At the HSE06 level, Na6PtAs2 (R-3m) shows a calculated least direct gap of 0.69 eV, a calculated band gap with spin-orbit coupling of 0.32 eV and a calculated least direct gap with spin-orbit coupling of 0.58 eV.
According to r2SCAN+U+rVV10 shifted to the HSE06 gap, CsRb2MnBr5 (I4/mcm) has an onset of direct absorption at 1 per μm of 5.03 eV, a calculated onset above band gap of 0.11 eV, an onset of direct absorption at 10 per μm of 5.24 eV, a direct absorption at 589 nm of 0.00 per μm and an efficiency of an ideal solar cell 0.5 μm thick by direct absorption of 0.0 %.
According to HSE06, K2TiI2Cl4 (I4/mmm) has a calculated band gap of 2.5 eV.
According to r2SCAN, NbPdCu (I4mm) has a resistivity times mean free path along worst axis of 9.78 ×10⁻¹⁶ Ω m².
At the r2SCAN level, La2IrPdP2 (P-6m2) shows a shear modulus of 43.7 GPa, a Young's modulus of 117 GPa, a Poisson ratio of 0.34, a density of 8.42 g/cm³, a hydrostatic bulk modulus of 117 GPa and a universal anisotropy index of 0.26.
At the r2SCAN level, KBa2Bi2O7 (I4mm) shows a nearest neighbours (Bi–O) of 2.06 Å, a nearest neighbours (Ba–O) of 2.49 Å and a nearest neighbours (K–O) of 2.66 Å.
According to r2SCAN+U, NpF4 (C2/c) has an energy of formation of -4.0 eV/atom.
At the HSE06 level, LiAg3F4 (Pmn2_1) shows a calculated band gap of 2.3 eV.
At the r2SCAN level, Y4Ru2Rh (R-3m) shows a volume of 22 Å³/atom.
According to r2SCAN, Ag5Ga3 (Immm) has a calculated band gap of 0.0 eV.
At the r2SCAN+U level, SrCoNpO5 (C2/c) shows an energy above hull of 71 meV/atom and a density of 6.31 g/cm³.
At the r2SCAN+rVV10 level, C10H8N8 (P-1) shows a mean Bader basin volume (C) of 8.5 Å³, a mean Bader basin volume (H) of 5.1 Å³ and a mean Bader basin volume (N) of 14.2 Å³.